Calculations on trigonal Ca1 Mg2 O8 P2 (P-3, trigonal) with BEEF-vdW yield a mean electron effective mass of 0.53 m_e.

With DFT (LDA), we obtain for monoclinic Ge1 Os2 Si1 (P2_1, monoclinic) (remark: doubtful) a mean electron effective mass of 1.38 m_e.

Calculations on cubic As2 Ba4 Se1 (Fd-3m, cubic) with hybrid DFT (HSE06) yield a mean electron effective mass of 0.40 m_e.

Calculations on orthorhombic ScIn3AlN5 (scandium indium aluminum nitride) (Imm2, orthorhombic) with DFT (r2SCAN) yield a mean electron effective mass of 0.16 m_e.

Calculations on monoclinic Bi1 Cl1 O2 Sr1 (P2_1/m, monoclinic) with HSEsol yield a mean electron effective mass of 0.83 m_e.

Calculations on rhombohedral Hf1 O6 Si1 Sn2 (R3, rhombohedral) with rMS-RPBEl yield a mean electron effective mass of 1.02 m_e.

With r²SCAN-L, we obtain for perovskite RbCaH3 a mean electron effective mass of 0.53 m_e.

With DFT-PBEsol, we obtain for Li3PSO3 (Cm) a mean electron effective mass of 0.64 m_e.

Calculations on monoclinic Hf1 S5 Se3 Sn3 (Pm, monoclinic) with r²SCAN+rVV10+SOC yield a mean electron effective mass of 0.48 m_e.

Calculations on trigonal I2 Mg2 Se1 (P-3m1, trigonal) with PBEsol+D3(BJ) yield a mean electron effective mass of 0.40 m_e.

Calculations on K2PbSn2Se4 (C2/m) with DFT (LDA) yield a mean electron effective mass of 0.27 m_e.

With r²SCAN+rVV10, we obtain for Sr6Co2C6P5N (Pm) a mean electron effective mass of 1.12 m_e.

With N12, we obtain for rhombohedral Fr3Cu3Sb2 (francium copper antimonide) (R-3m, rhombohedral) (remark: doubtful) a mean electron effective mass of 0.20 m_e.

Calculations on orthorhombic Pb2CdS3 (lead cadmium sulfide) (Immm, orthorhombic) with MGGAC (remark: doubtful) yield a mean electron effective mass of 0.28 m_e.

With DFT (r2SCAN), we obtain for cubic MnGa2O4 (manganese gallium oxide) (Fd-3m, cubic) (remark: not the ground state) a mean electron effective mass of 0.25 m_e.

With HSE06+D3(BJ), we obtain for Ge3As2P (C2/m) a mean electron effective mass of 0.38 m_e.